DFT results

When F8HgLu2 (C2/m) is calculated with DFT (PBEsol), the calculated band gap is 2.8 eV.
We ran DFT (r2SCAN) on ClCr2S2 (Pnma) and found that its calculated band gap is 0.0 eV.
We ran r²SCAN+rVV10 on Cu3HfLiS4 (R3m) and found that its calculated band gap is 0.0 eV.
When Hf2N5ScTi (Cm) is calculated with an optimally tuned hybrid with spin-orbit coupling, the calculated band gap is 1.7 eV.